First-principles data

Formula & Case & Method & Remark & Initial-state Zr 3d CLS vs. the mean line of the defect-free a-ZrO₂ interior [eV] & Final-state contribution to the Zr 3d core-level shift relative to the mean line inside defect-free amorphous ZrO₂ [eV] \\
\hline
a-ZrO₂/a-Al₂O₃ stack & Zr atom (bonded to 5 O at 2.09 to 2.22 Å and 1 Al at 3.03 Å; 2.0 Å from the defect's centre; 0.9 Å into the amorphous ZrO2 from the interface) at an O vacancy (charge -1; spin moment 1 μB; 0.1 Å into the amorphous Al2O3 from the interface) in a stack & PBEsol ΔSCF on HSE06 geometries & atoms' shifts narrowly missed their lab check; one small model of the interface & -0.79 & -0.64 \\